Computed values

## SnCdSe₂ in P4̄m2
vdW-DF-C09 results
theoretical E_gap: 0.3 eV

## K2HgCl4 in C2/m
SOGGA results
theoretical E_gap: 2.4 eV

## La₂Al₃Ge in Pmm2
HISS results
theoretical E_gap: 0.0 eV

## Ir₃ZnGa₂ in P4/mmm
r2SCAN+SOC results
theoretical E_gap: 0.0 eV

## Mg₂LaPt₂ in I4/mmm
rVV10 results
theoretical E_gap: 0.0 eV

## NiGeO3 in R3c, on the lattice of NiSnO3
DFT (LDA) results
theoretical E_gap: 0.0 eV

## Rb₂K₂BeAsP in R3m
PBE0 results
theoretical E_gap: 2.1 eV

## Si₅C in P3m1, under 6 GPa pressure
HSEsol results
theoretical E_gap: 0.0 eV

## Sr₂Cd₄AlInSi₂ in C2, under 0.5 GPa pressure
HISS results
theoretical E_gap: 0.0 eV

## CsRbK2Au2Bi2 in Pm
hybrid DFT (HSE06) results
theoretical E_gap: 1.2 eV

## rock-salt ScSe
WC results
theoretical E_gap: 0.0 eV

## TiPtSSe₃ in Pm
rev-vdW-DF2+SOC results
theoretical E_gap: 0.0 eV